First-principles data

- rutile TiO2 [P42/mnm], Tc on Ti's site, charge -2, spin 3/2, about Cs symmetry, nucleus: Ti with 6 O at 1.87 to 2.02 Å, 3.56 Å from the atom with the most spin: DD-PBE0 on HSE06 geometries (remark: hardly checked against measurements for such a metal; this charge is never the stable one; much of the isotropic part may be the PAW potential's error; the orbital term is left out, and may be large) ⁴⁷Ti isotropic hyperfine coupling constant 1.06 MHz